First-principles data

Crystal  System  Theory  Remark  Result
hexagonal 2H-WSe2 (P63/mmc) with Se sites 1% occupied by F (3.2×10²⁰ dopants/cm³)  bulk layered crystal, periodic array of neutral dopants, at the undoped r2SCAN+rVV10 lattice, site symmetry m  r2SCAN+rVV10  not checked against measurements; another form is close in energy, and other methods may prefer it  average relative lattice constant change expected on relaxing the supercell -0.053 %; Δc/c upon cell relaxation 0.008 %; in-plane lattice strain (⊥ c) on relaxing the cell -0.084 %; fractional lattice constant change divided by dopant number density -1.65 Å3; calculated Eg(strained) − Eg(unstrained) for the dopant-induced lattice strain alone 0.001 eV
GaSb:B (F-43m, N_B = 5.5×10²⁰ cm⁻³, 3.12% of Ga sites)  ordered neutral dopants, lattice constants fixed at pristine r2SCAN+rVV10 values  r²SCAN  -  average relative lattice constant change expected on relaxing the supercell -0.435 %; fractional lattice constant change divided by dopant number density -7.92 Å3